- LaGa2 (P6/mmm): GGA-PBEsol unit-cell parameter a 4.273 angstrom, cell length c 4.379 angstrom, density 6.675 g/cm³, nearest-neighbor distance averaged over all atoms 2.744 angstrom; vs lab value: a = 4.32, c = 4.4 Å (AlB2 type)
- trigonal GeSb₄Te₇: rev-vdW-DF2 unit-cell parameter a 4.304 angstrom, cell length c 23.65 angstrom, density 6.359 g/cm³, nearest-neighbor distance averaged over all atoms 3.033 angstrom, min. Sb–1NN distance 3.023 angstrom, longest Sb bond length in the first coordination shell 3.192 angstrom; vs lab value: a = 4.21, c = 23.65 Å (hexagonal), density 6.503 g/cm³ (trigonal, calculated from lattice parameters)
- GaAlNAs (P3m1): GGA-PBEsol unit-cell parameter a 3.561 angstrom, cell length c 5.989 angstrom, density 4.688 g/cm³, nearest-neighbor distance averaged over all atoms 2.059 angstrom, min. Ga–1NN distance 2.122 angstrom, longest Ga bond length in the first coordination shell 2.122 angstrom
- AlMnZr (Amm2): GGA-PBE unit-cell parameter a 8.438 angstrom, unit-cell parameter b 5.242 angstrom, cell length c 8.861 angstrom
- Ti₂CaSrO₆ (P4/mmm): GGA-PBEsol unit-cell parameter a 5.474 angstrom, cell length c 3.869 angstrom, density 4.574 g/cm³, nearest-neighbor distance averaged over all atoms 2.094 angstrom
- ZrLa₂MgO₆ (P2₁/c): GGA-PBEsol unit-cell parameter a 5.636 angstrom, unit-cell parameter b 5.761 angstrom, cell length c 9.792 angstrom, density 6.226 g/cm³, nearest-neighbor distance averaged over all atoms 2.143 angstrom, cell angle beta (conventional cell) 124.8 °
- SnPbO₃ (I4/m), -2% biaxial strain in the (001) plane: GGA-PBEsol unit-cell parameter a 12.93 angstrom, cell length c 3.964 angstrom, density 7.494 g/cm³, nearest-neighbor distance averaged over all atoms 2.037 angstrom, min. Sn–1NN distance 1.953 angstrom, longest Sn bond length in the first coordination shell 2.199 angstrom; vs lab value: unstrained SnPbO3 (phase not stated): density 8.1 g/cm³
- Ca₃P₂ (P3̄m1), -1% uniaxial strain along [11-20]: GGA-PBEsol unit-cell parameter a 4.686 angstrom, cell length c 6.703 angstrom, density 2.381 g/cm³, nearest-neighbor distance averaged over all atoms 2.853 angstrom, min. Ca–1NN distance 2.796 angstrom, longest Ca bond length in the first coordination shell 3.509 angstrom; vs lab value: unstrained Ca3P2 (tetragonal): density 2.51 g/cm³ (288 K)
- Zr₂HfSiO₈ (I4̄), at 5 GPa: GGA-PBE unit-cell parameter a 4.952 angstrom, cell length c 10.41 angstrom, density 6.726 g/cm³, nearest-neighbor distance averaged over all atoms 1.885 angstrom, min. Si–1NN distance 1.672 angstrom, longest Si bond length in the first coordination shell 1.672 angstrom
- TiMg₂SiO₆ (R3): GGA-PBE unit-cell parameter a 4.962 angstrom, cell length c 13.72 angstrom, density 3.755 g/cm³, nearest-neighbor distance averaged over all atoms 1.871 angstrom, min. Ti–1NN distance 1.898 angstrom, longest Ti bond length in the first coordination shell 2.065 angstrom
- Bi5SbSe2Te7 (P3m1): r²SCAN+D3(BJ) unit-cell parameter a 4.318 angstrom, cell length c 30.84 angstrom, density 7.396 g/cm³, nearest-neighbor distance averaged over all atoms 3.043 angstrom
- Al₇Cu₄Ni₂Co₂ (P3m1), -3.6% biaxial strain in the (0001) plane: GGA-PBE unit-cell parameter a 3.905 angstrom, cell length c 15.34 angstrom, density 5.561 g/cm³, nearest-neighbor distance averaged over all atoms 2.405 angstrom, min. Al–1NN distance 2.404 angstrom, longest Al bond length in the first coordination shell 2.939 angstrom